[TASK] CaScSe₂, (100)-cut slab, ~8 Å slab cut parallel to the {110} planes of the cubic parent structure: work function = 2.0 eV
[HSE06 hybrid DFT] (101̄1)-oriented rhombohedral Ta₆Zn₇ surface in R3̄m, 12.8 Å thick: work function = 4.0 eV
[HSE06+D3(BJ)] triclinic AgF₁₂Sb₂ in P1̄, 2D form, 2-layer: work function = 10.2 eV
[r2SCAN meta-GGA] In₃ScZr₃, (0001)-cut slab, thickness ≈ 12 Å, indices referred to the ordered cell, Ga substituted for the outermost In: work function = 3.8 eV
[r2SCAN meta-GGA] (001)-oriented tetragonal CrTa₂ surface in I4/mmm, 14.5 Å thick: work function = 4.2 eV
[DFT-LDA] (001)-oriented tetragonal MoTa₂ surface in P4/nmm, 9.8 Å thick: work function = 3.8 eV
[HISS+SOC] monoclinic ReS₃SeW in Cm, 2D form, 3-layer (remark: doubtful): work function = 4.3 eV
[vdW-DF3-opt1] Ni2Si in Fm-3m, (111) surface, 9.1 Å film: work function = 4.9 eV [expt.: Ni2Si (Pnma): work function = 4.9 eV]